compound & case & method & remark & result \\
\hline
freestanding (011)-oriented Hf0.5Zr0.5O2 thin film 12 cation layers thick, cut from the ferroelectric orthorhombic Pca2_1 phase & c-axis polarization, alternating hafnium and zirconium planes, uptake of 1 OH⁻ per 37 Å² on the positive face and as many H⁺ on the negative face & r²SCAN+rVV10 & not checked against measurements & E_surf (mean of both faces, relative to the crystal and free H2O at 0 K) 1.40 J/m²; energy measured from the monoclinic (P21/c) bulk and a reservoir of free H2O at 0 K 311.4 meV per cation; energy of the parent bulk crystal relative to the bulk monoclinic (P21/c) phase 38.7 meV per cation \\
M-phase (P21/c) HfO2 (-111) film with 5 layers of metal ions and vacuum on both sides & 4 O adsorbed as peroxide per 44 Å² cell on each surface & r²SCAN+rVV10 & not checked against measurements & E_surf (mean of both faces, relative to the crystal and free O2 at 0 K) 2.38 J/m²; energy measured from the monoclinic (P21/c) bulk and a reservoir of free O2 at 0 K 646.1 meV per cation; oxygen adsorption energy E_ads per adatom in the peroxo configuration, with respect to the clean film and O2 (exothermic if negative) 0.592 eV; absolute electrostatic potential energy difference between the vacuum regions on either side of the slab 0.00 eV; ΔIP vs. bare film (bulk VBM reference, mean of both surfaces) 1.67 eV \\
M-phase (P21/c) ZrO2 (001) film with 6 layers of metal ions and vacuum on both sides & 1 HF(ads) per side per cell, cell area 27 Å² & r²SCAN+rVV10 & not checked against measurements & E_surf (mean of both faces, relative to the crystal and free HF at 0 K) 0.27 J/m²; energy measured from the monoclinic (P21/c) bulk and a reservoir of free HF at 0 K 74.1 meV per cation; mean HF uptake energy per molecule, relative to the adsorbate-free film (negative if downhill) -2.614 eV \\
a free-standing (001) film of 6 cation layers cut from anatase (I41/amd) TiO2 & at -2% biaxial strain, bare & r²SCAN on r²SCAN+rVV10 geometries & not checked against measurements & E_surf (mean of both faces, relative to the equally strained crystal) 1.09 J/m²; absolute electrostatic potential energy difference between the vacuum regions on either side of the slab 0.00 eV \\